DFT results

| Formula | Case | Functional | Remark | Result |
|---|---|---|---|---|
| Ga2O3 (amorphous) | O atom (bonded to 4 Ga; to 3 Ga without the defect; 3.78 Å from the defect) at interstitial H (charge -1; as a hydroxyl; nearest metals Ga at 2.2 Å, Ga at 2.7 Å, Ga at 3.0 Å, Ga at 3.2 Å and Ga at 3.3 Å) | r2SCAN | such values missed their lab check; a learned potential made the glass; metals trap two of the electrons, and in HSE06 such forms are almost never as stable as charge +1; includes a lasting rearrangement of the glass | nuclear quadrupole coupling constant C_Q of ¹⁷O 3.93 MHz; quadrupolar asymmetry 0.59 |
| amorphous In-Ga-Zn-O (In:Ga:Zn = 10:1:1) | O atom (bonded to 4 In at 2.07 to 2.41 Å), defect-free, melt-quenched sample 4 | r2SCAN with semicore states | such values missed their lab check; a learned potential made the glass | nuclear quadrupole coupling constant C_Q of ¹⁷O -1.52 MHz |
| amorphous In-Ga oxide (In:Ga = 1:5) | O atom (bonded to 1 In and 2 Ga; 2.96 Å from the defect) at an O vacancy holding two H (charge +2; as one H on metal and a hydroxyl; the missing O was bonded to 1 In and 3 Ga; nearest metals Ga at 1.9 Å, Ga at 2.2 Å, Ga at 2.3 Å, In at 2.5 Å and Ga at 3.6 Å) | r2SCAN | such values missed their lab check; a learned potential made the glass | nuclear quadrupole coupling constant C_Q of ¹⁷O 5.25 MHz; quadrupolar asymmetry 0.19 |
| In-Zn-O in the amorphous phase (In:Zn at. ratio 2:1) | O atom (bonded to 3 In; 1.87 Å from the defect) at interstitial H (charge -1; as a hydroxyl; nearest metals Zn at 2.5 Å, Zn at 2.6 Å, In at 2.6 Å, In at 2.6 Å and In at 2.8 Å) | HSE06 on r2SCAN geometries | such values missed their lab check; a learned potential made the glass; it may ionize in a larger cell; metals trap two of the electrons, and in HSE06 such forms are almost never as stable as charge +1; includes a lasting rearrangement of the glass | nuclear quadrupole coupling constant C_Q of ¹⁷O 4.17 MHz |
| amorphous In-Ga-Zn oxide (In:Ga:Zn = 2:3:1) | O atom (bonded to 1 In, 1 Ga and 2 Zn; to 1 In, 1 Ga and 1 Zn without the defect; 2.57 Å from the defect) at interstitial H (charge -1; as a hydroxyl; nearest metals Ga at 2.4 Å, In at 2.6 Å, Ga at 2.6 Å, In at 3.0 Å and Zn at 3.1 Å) | HSE06 on r2SCAN geometries | such values missed their lab check; a learned potential made the glass; metals trap two of the electrons, and in HSE06 such forms are almost never as stable as charge +1 | nuclear quadrupole coupling constant C_Q of ¹⁷O -1.73 MHz |
| amorphous InGaZnO4 (cooled at 3 K/ps) | O atom (bonded to 1 In and 2 Ga; 3.93 Å from the defect) at interstitial H (charge +1; as a hydroxyl; nearest metals Ga at 2.3 Å, In at 2.5 Å, In at 2.8 Å, In at 3.1 Å and Zn at 3.2 Å) | LAK on r2SCAN geometries | such values missed their lab check; a learned potential made the glass | nuclear quadrupole coupling constant C_Q of ¹⁷O 2.21 MHz |
| amorphous In-Ga-Zn-O (In:Ga:Zn = 5:1:6) | O atom (bonded to 1 Ga and 3 Zn; 2.76 Å from the defect) at an O vacancy holding one H (charge -1; as H on metal; the missing O was bonded to 1 In, 1 Ga and 1 Zn; nearest metals Ga at 1.6 Å, In at 2.2 Å, Zn at 2.9 Å, In at 3.3 Å and In at 3.5 Å) | HSE06 on r2SCAN geometries | such values missed their lab check; a learned potential made the glass; it may ionize in a larger cell; metals trap two of the electrons, and in HSE06 such forms are almost never as stable as charge +1 | nuclear quadrupole coupling constant C_Q of ¹⁷O 3.85 MHz |
| amorphous In-Ga-Zn-O (In:Ga:Zn = 3:1:2) | O atom (bonded to 1 In, 1 Ga and 1 Zn; 2.93 Å from the defect) at an O vacancy holding one H (charge -1; as H on metal; the missing O was bonded to 3 In; nearest metals In at 1.5 Å, In at 2.2 Å, Ga at 2.5 Å, In at 2.7 Å and In at 3.5 Å) | HSE06 on r2SCAN geometries | such values missed their lab check; a learned potential made the glass; it may ionize in a larger cell; metals trap two of the electrons, and in HSE06 such forms are almost never as stable as charge +1; includes a lasting rearrangement of the glass; the sign means little, as η is near 1 | nuclear quadrupole coupling constant C_Q of ¹⁷O -3.77 MHz |
| amorphous In-Ga-Zn-O (In:Ga:Zn = 4:2:3) | O atom (bonded to 2 In and 1 Zn; 2.77 Å from the defect) at an O vacancy holding one H (charge -1; as H on metal; the missing O was bonded to 2 In and 2 Zn; nearest metals Zn at 1.8 Å, Zn at 1.9 Å, In at 2.1 Å, In at 2.5 Å and Zn at 3.6 Å) | HSE06 on r2SCAN geometries | such values missed their lab check; a learned potential made the glass; it may ionize in a larger cell; metals trap two of the electrons, and in HSE06 such forms are almost never as stable as charge +1; the sign means little, as η is near 1 | nuclear quadrupole coupling constant C_Q of ¹⁷O -5.97 MHz |
| amorphous In-Ga-Zn-O (In:Ga:Zn = 2:2:1) | O atom (bonded to 2 Ga and 1 Zn at 1.82 to 1.97 Å), defect-free, melt-quenched sample 2 | r2SCAN with semicore states | such values missed their lab check; a learned potential made the glass | nuclear quadrupole coupling constant C_Q of ¹⁷O 5.23 MHz |
| In-Ga-O in the amorphous phase (In:Ga at. ratio 1:1) | O atom (bonded to 3 In and 1 Ga at 1.89 to 2.30 Å), defect-free, melt-quenched sample 3 | r2SCAN | such values missed their lab check; a learned potential made the glass | nuclear quadrupole coupling constant C_Q of ¹⁷O 2.50 MHz; quadrupolar asymmetry 0.38 |
| amorphous In-Ga-Zn-O (In:Ga:Zn = 1:3:2) | O atom (bonded to 1 In and 3 Zn; 2.78 Å from the defect) at interstitial H (charge +1; as a hydroxyl; nearest metals Zn at 2.4 Å, Zn at 2.5 Å, Ga at 2.6 Å, Zn at 2.7 Å and In at 2.7 Å) | r2SCAN | such values missed their lab check; a learned potential made the glass | nuclear quadrupole coupling constant C_Q of ¹⁷O -1.18 MHz; quadrupolar asymmetry 0.49 |
| In2O3 (amorphous) | O atom (bonded to 4 In; 3.43 Å from the defect) at an O vacancy (charge 0; the missing O was bonded to 3 In; nearest metals In at 1.8 Å, In at 1.8 Å, In at 2.5 Å, In at 3.4 Å and In at 3.7 Å) | r2SCAN | such values missed their lab check; a learned potential made the glass | nuclear quadrupole coupling constant C_Q of ¹⁷O -2.86 MHz; quadrupolar asymmetry 0.33 |
| amorphous In-Ga-Zn-O (In:Ga:Zn = 2:1:3) | O atom (bonded to 3 In and 1 Zn at 2.07 to 2.37 Å), defect-free, melt-quenched sample 2 | LAK on r2SCAN geometries | such values missed their lab check; a learned potential made the glass | nuclear quadrupole coupling constant C_Q of ¹⁷O 2.61 MHz |
| amorphous In-Ga-Zn-O (In:Ga:Zn = 1:1:2) | O atom (bonded to 2 In and 2 Zn at 1.91 to 2.20 Å), defect-free, melt-quenched sample 3 | HSE06 on r2SCAN geometries | such values missed their lab check; a learned potential made the glass; the sign means little, as η is near 1 | nuclear quadrupole coupling constant C_Q of ¹⁷O -1.82 MHz |
| amorphous In-Ga oxide (In:Ga = 1:2) | O atom (bonded to 3 Ga; 3.92 Å from the defect) at interstitial H (charge +1; as a hydroxyl; nearest metals Ga at 2.4 Å, Ga at 2.5 Å, In at 2.6 Å, In at 2.9 Å and In at 3.1 Å) | LAK on r2SCAN geometries | such values missed their lab check; a learned potential made the glass | nuclear quadrupole coupling constant C_Q of ¹⁷O 4.17 MHz |
| In-Ga-O in the amorphous phase (In:Ga at. ratio 3:1) | O atom (bonded to 3 In and 1 Ga; 2.70 Å from the defect) at an O vacancy holding one H (charge -1; as H on metal; the missing O was bonded to 3 In and 1 Ga; nearest metals Ga at 1.6 Å, In at 2.3 Å, In at 2.6 Å, In at 3.0 Å and In at 3.6 Å) | LAK on r2SCAN geometries | such values missed their lab check; a learned potential made the glass; it may ionize in a larger cell; metals trap two of the electrons, and in HSE06 such forms are almost never as stable as charge +1 | nuclear quadrupole coupling constant C_Q of ¹⁷O 3.05 MHz |
| amorphous In-Ga-Zn-O (In:Ga:Zn = 1:1:4) | O atom (bonded to 1 In and 3 Zn; 3.90 Å from the defect) at interstitial H (charge -1; as a hydroxyl; nearest metals Zn at 2.4 Å, Zn at 2.5 Å, Ga at 2.5 Å, Ga at 2.8 Å and In at 3.2 Å) | LAK on r2SCAN geometries | such values missed their lab check; a learned potential made the glass; it may ionize in a larger cell; metals trap two of the electrons, and in HSE06 such forms are almost never as stable as charge +1; includes a lasting rearrangement of the glass | nuclear quadrupole coupling constant C_Q of ¹⁷O -3.05 MHz |
| amorphous In-Ga-Zn-O (In:Ga:Zn = 2:1:2) | O atom (bonded to 2 Ga and 1 Zn; 3.65 Å from the defect) at an O vacancy holding one H (charge +1; as H on metal; the missing O was bonded to 1 In, 1 Ga and 1 Zn; nearest metals Ga at 1.8 Å, Zn at 1.9 Å, In at 2.2 Å, In at 3.5 Å and Ga at 3.5 Å) | r2SCAN | such values missed their lab check; a learned potential made the glass | nuclear quadrupole coupling constant C_Q of ¹⁷O 4.41 MHz; quadrupolar asymmetry 0.27 |
| amorphous In-Ga-Zn-O (In:Ga:Zn = 3:2:1) | O atom (bonded to 2 In and 1 Ga at 1.85 to 2.12 Å), defect-free, melt-quenched sample 1 | LAK on r2SCAN geometries | such values missed their lab check; a learned potential made the glass | nuclear quadrupole coupling constant C_Q of ¹⁷O 4.85 MHz |
| amorphous Ga-Zn oxide (Ga:Zn = 1:5) | O atom (bonded to 4 Zn; to 3 Zn without the defect; 3.64 Å from the defect) at an O vacancy (charge 0; the missing O was bonded to 4 Zn; nearest metals Zn at 1.4 Å, Zn at 1.9 Å, Zn at 1.9 Å, Ga at 3.3 Å and Zn at 3.5 Å) | HSE06 on r2SCAN geometries | such values missed their lab check; a learned potential made the glass | nuclear quadrupole coupling constant C_Q of ¹⁷O 3.67 MHz |
| Ga-Zn-O in the amorphous phase (Ga:Zn at. ratio 2:1) | O atom (bonded to 2 Ga and 1 Zn; 3.20 Å from the defect) at an O vacancy holding two H (charge +2; as one H on metal and a hydroxyl; the missing O was bonded to 3 Ga; nearest metals Ga at 1.6 Å, Ga at 2.0 Å, Ga at 2.3 Å, Zn at 3.1 Å and Ga at 3.2 Å) | LAK on r2SCAN geometries | such values missed their lab check; a learned potential made the glass | nuclear quadrupole coupling constant C_Q of ¹⁷O 5.84 MHz |